DFT results

formula & system & method & remark & result \\
\hline
amorphous multicomponent oxide with In, Ga and Zn cations in a mole ratio of 2:3:1 & O atom (bonded to 2 In and 1 Ga; 2.62 Å from the defect) at interstitial H (charge -1; as H on metal; nearest metals Ga at 1.7 Å, In at 1.9 Å, Ga at 2.8 Å, Ga at 3.0 Å and Ga at 3.0 Å) & DFT-r2SCAN & such values missed their lab check; a learned potential made the glass; usually not the lowest form at this charge & ¹⁷O quadrupolar coupling constant C_Q 3.30 MHz; quadrupole asymmetry parameter η 0.37 \\
amorphous InGaO_x (In/Ga = 2/1) & O atom (bonded to 2 In and 2 Ga at 1.88 to 2.41 Å), defect-free, quenched sample 5 & LAK on r²SCAN geometries & such values missed their lab check; a learned potential made the glass & ¹⁷O quadrupolar coupling constant C_Q 2.19 MHz \\
amorphous InZnO_x (In/Zn = 2/1) & O atom (bonded to 2 In and 2 Zn; to 1 In and 3 Zn without the defect; 3.60 Å from the defect) at interstitial H (charge -1; as a hydroxyl; nearest metals In at 2.2 Å, In at 2.5 Å, Zn at 2.5 Å, In at 2.9 Å and Zn at 3.2 Å) & DFT-r2SCAN & such values missed their lab check; a learned potential made the glass; it may ionize in a larger cell; metals trap two of the electrons, and in HSE06 such forms are almost never as stable as charge +1 & ¹⁷O quadrupolar coupling constant C_Q -3.02 MHz; quadrupole asymmetry parameter η 0.56 \\
low-density a-InGaZnO$_{4}$ model with ρ = 5.24 g·cm⁻³ & O atom (bonded to 2 In and 1 Zn; 2.77 Å from the defect) at an O vacancy with one H 2.4 Å away (charge -1; as H on metal; the missing O was bonded to 1 Ga and 2 Zn; the metals nearest to the vacant site are Zn at 1.5 Å, Ga at 1.6 Å, Zn at 1.6 Å, Zn at 3.5 Å and Ga at 3.6 Å) & LAK on r²SCAN geometries & such values missed their lab check; a learned potential made the glass; metals trap two of the electrons, and in HSE06 such forms are almost never as stable as charge +1 & ¹⁷O quadrupolar coupling constant C_Q 4.03 MHz \\
amorphous GaZnO_x (Ga/Zn = 2/1) & O atom (bonded to 2 Ga and 1 Zn at 1.82 to 2.11 Å), defect-free, quenched sample 3 & LAK on r²SCAN geometries & such values missed their lab check; a learned potential made the glass & ¹⁷O quadrupolar coupling constant C_Q 5.27 MHz \\
amorphous InZnO_x (In/Zn = 1/2) & O atom (bonded to 1 In and 3 Zn; 3.69 Å from the defect) at an O vacancy (charge 0; the missing O was bonded to 2 In and 2 Zn; nearest metals In at 1.8 Å, Zn at 1.8 Å, Zn at 2.5 Å, In at 2.7 Å and Zn at 3.1 Å) & HSE06 on r²SCAN geometries & such values missed their lab check; a learned potential made the glass & ¹⁷O quadrupolar coupling constant C_Q -2.49 MHz \\
amorphous multicomponent oxide with In, Ga and Zn cations in a mole ratio of 1:3:2 & O atom (neighbours Ga at 1.87 Å (which has 4 O), In at 2.14 Å (4 O), In at 2.15 Å (5 O); 3.89 Å from the defect) at interstitial H (charge -1; as H on metal; nearest metals In at 1.8 Å, In at 2.3 Å, Ga at 2.4 Å, Ga at 2.7 Å and Ga at 3.1 Å) & DFT-r2SCAN & such values missed their lab check; a learned potential made the glass; usually not the lowest form at this charge; includes a lasting rearrangement of the glass & ¹⁷O quadrupolar coupling constant C_Q 5.18 MHz; quadrupole asymmetry parameter η 0.25 \\
amorphous multicomponent oxide with In, Ga and Zn cations in a mole ratio of 1:4:1 & O atom (bonded to 2 In and 1 Ga at 1.87 to 2.18 Å), defect-free, quenched sample 6 & r²SCAN with semicore states & such values missed their lab check; a learned potential made the glass & ¹⁷O quadrupolar coupling constant C_Q 5.33 MHz \\
amorphous InGaO_x (In/Ga = 1/2) & O atom (bonded to 1 In and 2 Ga; 3.28 Å from the defect) at an O vacancy holding two H (charge 0; as two H on metals; the missing O was bonded to 3 Ga; nearest metals Ga at 1.9 Å, Ga at 2.3 Å, Ga at 2.7 Å, Ga at 3.0 Å and Ga at 3.3 Å) & HSE06 on r²SCAN geometries & such values missed their lab check; a learned potential made the glass; includes a lasting rearrangement of the glass & ¹⁷O quadrupolar coupling constant C_Q 6.44 MHz \\
amorphous GaZnO_x (Ga/Zn = 1/2) & O atom (bonded to 2 Ga and 1 Zn at 1.85 to 1.96 Å), defect-free, quenched sample 7 & LAK on r²SCAN geometries & such values missed their lab check; a learned potential made the glass & ¹⁷O quadrupolar coupling constant C_Q 4.88 MHz \\
amorphous In-Zn oxide (In:Zn = 1:5) & O atom (of a hydroxyl; neighbours Zn at 1.99 Å (which has 4 O), Zn at 2.15 Å (4 O), Zn at 2.18 Å (5 O); H at 0.997 Å; 1.0 Å from the defect) at interstitial H (charge +1; as a hydroxyl; nearest metals Zn at 2.2 Å, Zn at 2.4 Å, Zn at 2.6 Å, Zn at 2.7 Å and In at 2.8 Å) & HSE06 on r²SCAN geometries & such values missed their lab check; a learned potential made the glass & ¹⁷O quadrupolar coupling constant C_Q -3.69 MHz; quadrupole asymmetry parameter η 0.30 \\
amorphous InZnO_x (In/Zn = 1/3) & O atom (bonded to 1 In and 3 Zn; 3.27 Å from the defect) at interstitial H (charge +1; as a hydroxyl; nearest metals Zn at 2.3 Å, Zn at 2.4 Å, In at 2.7 Å, Zn at 2.9 Å and Zn at 3.2 Å) & DFT-r2SCAN & such values missed their lab check; a learned potential made the glass; includes a lasting rearrangement of the glass & ¹⁷O quadrupolar coupling constant C_Q -3.06 MHz; quadrupole asymmetry parameter η 0.74 \\